fcc Al Σ3 (111)[11̄0] symmetric tilt grain boundary | RPBE (remark: the same calculation in r2SCAN missed its lab check; sensitive to the k-points) | grain boundary energy: 0.054 J m⁻²
Σ9 (221)[1-10] symmetric tilt grain boundary in diamond-cubic Si | r²SCAN (remark: not checked against measurements) | grain boundary energy: 0.226 J m⁻² | V_exc/A: 0.08 angstrom
[112̄]-axis Σ29(423) STGB in fcc-Cu | RPBE (remark: the same calculation in r2SCAN missed its lab check) | grain boundary energy: 0.783 J m⁻²
bcc W Σ3[11̄0](110)/(114) ATGB | PBEsol (remark: the same calculation in r2SCAN missed its lab check) | grain boundary energy: 2.044 J m⁻²
the Σ3 (771)/(113)[1-10] asymmetric tilt grain boundary in fcc Rh | PBEsol (remark: the same calculation in r2SCAN missed its lab check) | grain boundary energy: 0.884 J m⁻²
asymmetric 41.0° grain boundary (1 -11 7)/(3 -3 1) (Σ57) in bcc Mo | PBEsol (remark: not checked against measurements) | grain boundary energy: 2.23 J m⁻²
the Σ3 (552)/(112)[1-10] asymmetric tilt grain boundary in CsCl-type RuAl | PBEsol (remark: not checked against measurements) | grain boundary energy: 1.613 J m⁻²
Σ13 (0001) twist grain boundary in hcp Ru | RPBE (remark: the same calculation in r2SCAN missed its lab check) | grain boundary energy: 1.042 J m⁻²
Σ17 (530)[001] symmetric tilt grain boundary in bcc Ta | r²SCAN (remark: this method missed its lab check) | grain boundary energy: 1.417 J m⁻² | excess volume divided by interface area, δV: 0.20 angstrom
Σ27 (115)[1-10] symmetric tilt grain boundary in rock-salt TiN | r²SCAN (remark: not checked against measurements) | grain boundary energy: 2.491 J m⁻² | excess volume divided by interface area, δV: 1.18 angstrom
Σ41 (910)[001] symmetric tilt grain boundary in bcc Nb | RPBE (remark: the same calculation in r2SCAN missed its lab check; may depend on the cell's size) | grain boundary energy: 0.681 J m⁻²
the Σ9 (221)[1-10] symmetric tilt grain boundary in CsCl-type RhAl | r²SCAN (remark: not checked against measurements) | grain boundary energy: 1.575 J m⁻² | excess volume divided by interface area, δV: 0.45 angstrom
Σ49 (853)[-111] symmetric tilt grain boundary in fcc Ir | PBEsol (remark: the same calculation in r2SCAN missed its lab check) | grain boundary energy: 1.794 J m⁻²
Σ29 (423)[11-2] symmetric tilt grain boundary in fluorite NiSi2 | PBEsol (remark: not checked against measurements) | grain boundary energy: 1.023 J m⁻²
asymmetric 46.4° grain boundary (12 -11 5)/(16 -3 -5) (Σ29) in fluorite CoSi2 | PBEsol (remark: not checked against measurements; a lower structure may exist) | grain boundary energy: 1.27 J m⁻²
β-Sn (321) twin boundary | RPBE (remark: the same calculation in r2SCAN missed its lab check; the boundary is a wide layer; sensitive to the k-points) | grain boundary energy: 0.162 J m⁻²